Computed values

r2SCAN+rVV10 gives IrTe2 in P-3m1 an imaginary dielectric function ε_2 (interband only) at 0.5 eV of 30, an imaginary dielectric function ε_2 (interband only) at 0.75 eV of 25, an imaginary dielectric function ε_2 (interband only) at 1 eV of 27, an imaginary dielectric function ε_2 (interband only) at 1.25 eV of 19, an imaginary dielectric function ε_2 (interband only) at 1.5 eV of 11 and an imaginary dielectric function ε_2 (interband only) at 2 eV of 12.
HSE06 gives YbPS4 in I41/acd a theoretical min. direct gap of 1.40 eV.
r2SCAN predicts that V2CuSn in P4/mmm has an average Bader volume of V of 12.5 Å3, an average Bader volume of Cu of 15.2 Å3 and an average Bader volume of Sn of 20.9 Å3.
r2SCAN gives the bismuth rhenium oxide BiRe3O12 in R3c an average Bader volume of Bi of 18.0 Å3, an average Bader volume of Re of 12.0 Å3 and an average Bader volume of O of 18.9 Å3.
r2SCAN gives YMn4Si2 in P42/mnm a max. atomic-sphere spin moment m_s of 3.43 Bohr magnetons, an avg. spin splitting (VBM − 1 eV to VBM) of 0.063 eV, a mean spin splitting ⟨ΔE_s⟩ of the empty bands (lowest 1 eV) of 0.073 eV, a maximum current spin polarization of 46 % and an E(best non-AM order) − E(best AM order) of 22 meV per magnetic atom.
HSE06 predicts that the potassium holmium uranium sulfide K2Ho2US6 in C2/m (remark: 4f levels left out) has a theoretical band gap of 2.83 eV.
r2SCAN gives Ba2BiIr3O12 in C2/m a logarithmic derivative of the magnetic moment with respect to volume of 1.78 and a hydrostatic bulk modulus of 99.7 GPa.
r2SCAN predicts that the Ca-Mg-Ir compound CaMg3Ir in P21/m has a volume of 22.7 Å3/atom.
r2SCAN predicts that SrCaAg in C2/m has a volume of 34.1 Å3/atom.
r2SCAN+rVV10 gives the barium bismuth iodide Ba8Bi5I in I-4 a 5p-projected electron count per Ba site in the occupied bands of 6.0, a Ba 5p-band center vs. VBM (occupied states) of -13.72 eV, a 6s-projected electron count per Bi site in the occupied bands of 1.8, a Bi 6s-band center vs. VBM (occupied states) of -9.44 eV, a 6p-projected electron count per Bi site in the occupied bands of 5.0 and a Bi 6p-band center vs. VBM (occupied states) of -0.96 eV.
r2SCAN predicts that MgZnPbAs2 in P3m1 has an electron band mass of 0.20 mₑ.
r2SCAN predicts that MgCu4Sn-type Ni4MgPr has a real part of the dielectric function at 633 nm of -10 and an ε_2 at 633 nm of 19.
r2SCAN+rVV10 gives CsAg3HfS4 in P-43m a V_zz(Cs) of 0.00 ×10²¹ V/m², a V_zz(Ag) of -4.36 ×10²¹ V/m², a η_Q(Ag) of 0.00, a V_zz(Hf) of 0.00 ×10²¹ V/m², a V_zz(S) of -6.76 ×10²¹ V/m² and a η_Q(S) of 0.00.
r2SCAN predicts that antipolar orthorhombic ZrO2 has a Zr–O nearest-neighbor distance of 2.07 Å.
r2SCAN gives the strontium iron boride SrFe12B6 in R-3m a Sr 4d partial density of states at the Fermi level per eV per Sr atom of 0.33, a Fe 3d partial density of states at the Fermi level per eV per Fe atom of 0.59 and a B 2p partial density of states at the Fermi level per eV per B atom of 0.23.
r2SCAN gives the Pd-Au-Zn compound PdAuZn4 in C2/m a volume of 15.6 Å3/atom.